DFT results

At the r²SCAN level, an extra Li atom in amorphous ZrSiO4 (charge +1, mean over cells' lowest sites) (remark: a learned potential made the glass) shows a QTAIM charge of Li of 0.92 e and a N↑ − N↓ of 0 Bohr magnetons.
According to r²SCAN, interstitial Li in WSi2 in I4/mmm has a q_Bader(Li) of 0.72 e, a Li magnetic moment of 0.0 Bohr magnetons, a trace of the relaxation volume tensor of 10.3 Å³, a nearest Li–Si separation of 2.00 Å and a nearest Li–W separation of 2.53 Å.
At the r²SCAN level, substitutional Li in Cu in Fm-3m shows a q_Bader(Li) of 0.84 e, a Li magnetic moment of 0.0 Bohr magnetons, a trace of the relaxation volume tensor of 0.5 Å³ and a nearest Li–Cu separation of 2.54 Å.
According to r²SCAN, lithium on the rhodium sublattice at the γus configuration for (111) slip by 1/6[11-2] in Rh in Fm-3m has a Bader charge on Li at the site closest to the fault plane of 0.85 e, a distance between lithium and its closest atom, for Li on the site nearest the fault plane of 2.622 Å, a QTAIM charge of Li at a site remote from the fault of 0.85 e, a shortest interatomic distance to Li at a site far from the fault of 2.67 Å and a ΔV_rel at a site remote from the fault plane of -1.9 Å³.
At the r²SCAN level, Li interstitial in amorphous SiOCN with an H content of 11% (charge state +1, averaged over cells) (remark: the glass is a bond-switching model) shows a Bader charge of Li at the start of migration of 0.93 e, a total magnetization at the starting point of the migration path of 0 Bohr magnetons, a minimum Li–neighbour separation at the beginning of the migration path of 2.01 Å and an initial-state strain energy of the glass matrix for migration of 0.46 eV.
According to r²SCAN+rVV10, Li single atom on pristine InSe monolayer, free-standing (as adsorbed) has a QTAIM charge of Li of 0.91 e and a minimum Li–Se separation of 2.58 Å.
At the r²SCAN level, Li substituting for Os at the I2 intrinsic stacking fault on (0001) in Os in P6_3/mmc shows a Bader charge on Li at the site closest to the fault plane of 0.84 e, a distance between lithium and its closest atom, for Li on the site nearest the fault plane of 2.732 Å, a QTAIM charge of Li at a site remote from the fault of 0.84 e, a shortest interatomic distance to Li at a site far from the fault of 2.688 Å and a ΔV_rel at a site remote from the fault plane of -1.6 Å³.
According to r²SCAN, an extra Li atom in OSG (SiCOH) in which one quarter of the bridges are CH2 (charge state +1, averaged over cells) (remark: the glass is a bond-switching model) has a Bader charge of Li at the start of migration of 0.92 e, a total magnetization at the starting point of the migration path of 0 Bohr magnetons, a minimum Li–neighbour separation at the beginning of the migration path of 1.94 Å and an initial-state strain energy of the glass matrix for migration of 0.53 eV.